Simulation summary

Within harmonic transition-state theory on RPBE//rev-vdW-DF2, the reaction Rh(EtCp)(cod)* → Rh(cyclo[CH2CH2CHCHCH2CHCHCH])(EtCp)* + H* on Rh(111) (cod: 1,5-cyclooctadiene) (remark: an adsorbate's ring lies on the surface, and has nearly left its metal) is found to have a log10 of the reverse rate coefficient in s⁻¹ per surface site at 300 °C, for unit coverages of the reacting species of 3.9. the surface reaction SiClCH2CHCH2_ads → CH2CHCH2_ads + SiCl_ads at the Co/Si-terminated (110) surface of CoSi2 was studied in harmonic transition-state theory on RPBE//rev-vdW-DF2 (remark: a lower minimum than the products' lies just after the saddle), where its log10 of the reverse rate coefficient in s⁻¹ per surface site at 300 °C, for unit coverages of the reacting species equals 2.0. Within harmonic transition-state theory on r²SCAN+rVV10//rev-vdW-DF2, the reaction Si2H6* → 2 SiH3* on Si-terminated NbSi2(10-12) precovered with 6.5 Br per nm² (1.53 nm² cell) (remark: the same calculation in rev-vdW-DF2 missed its lab check on clean surfaces' barriers; the surface itself rearranges; the layer rearranges into a higher form than its reference, and a lower one may exist; only an estimate, as no saddle converged) is found to have a log10 of the reverse rate coefficient in s⁻¹ per surface site at 300 °C, for unit coverages of the reacting species of -4.1 and a common logarithm of the reaction probability per surface collision from the gas phase at 300 °C, layer blocking not included of -17.6. the reaction Mo(CH2CHCH2)Cp(CO)2* + H* → Mo(CH2CHCH2)(CO)2* + CpH* on Mo(321) was studied in harmonic transition-state theory on RPBE//rev-vdW-DF2 (remark: the barrier may be far too high, as the path may not begin at the reactant's lowest pose; only an estimate, as no saddle converged), where its log10 of the reverse rate coefficient in s⁻¹ per surface site at 300 °C, for unit coverages of the reacting species equals -5.1. Within harmonic transition-state theory on rev-vdW-DF2, the reaction of adsorbed N2H4 with adsorbed F to give adsorbed NH2NH and adsorbed HF on Ru(0001) pre-covered with 11.8 F atoms per nm² (periodic surface cell of 1.02 square nanometres) (remark: this method missed its lab check on clean surfaces' barriers; an adsorbed state may be short-lived) is found to have a log10 of the reverse rate coefficient in s⁻¹ per surface site at 300 °C, for unit coverages of the reacting species of 3.1. the surface reaction Si3H8* → SiH3SiH2SiH2* + H* over NiSi(111) (Ni/Si termination) at an iPr-dad coverage of 0.6 per nm² (1.54 nm² cell, iPr-dad: 1,4-diisopropyl-1,4-diazabutadiene) was studied in harmonic transition-state theory on r²SCAN+rVV10//rev-vdW-DF2 (remark: the same calculation in rev-vdW-DF2 missed its lab check on clean surfaces' barriers; getting through the layer probably has a higher barrier; no saddle, as the path falls straight to the products), where its log10 of the reverse rate coefficient in s⁻¹ per surface site at 300 °C, for unit coverages of the reacting species equals 1.0 and its common logarithm of the reaction probability per surface collision from the gas phase at 300 °C, layer blocking not included equals 0.0. Within harmonic transition-state theory on rev-vdW-DF2, the splitting of surface-bound H2O2 into surface-bound OOH and one hydrogen adatom on iridium (111) precovered with methylcyclopentadienyl at an areal density of 1.9 nm⁻² (periodic surface cell of 1.61 square nanometres) (remark: this method missed its lab check on clean surfaces' barriers; an adsorbed state may be short-lived) is found to have a log10 of the reverse rate coefficient in s⁻¹ per surface site at 300 °C, for unit coverages of the reacting species of 7.5. Within harmonic transition-state theory on rev-vdW-DF2, the reaction CH3CNC(CH)CH2* → CH2C(CH)N* + CH3C* on Al/Cu-terminated θ-CuAl2(101) (remark: this method missed its lab check on barriers; the surface itself rearranges; a lower minimum than the products' lies just after the saddle) is found to have a log10 of the reverse rate coefficient in s⁻¹ per surface site at 300 °C, for unit coverages of the reacting species of 0.3.